First-principles data

Ba3Ta4O12 (Im-3m), Nb substituting for Ta, 1 in 8 / r2SCAN+SOC / N(E) within ~0.4 eV of EF 0.178 states/eV per atom
UPb2TeO8 (P21/c), (001) surface, 11.9 Å film / HSE / avg. NN distance rNN 1.957 Å / extent of the slab's atomic coordinates along the surface normal 11.52 Å / shortest nearest-neighbor distance 1.791 Å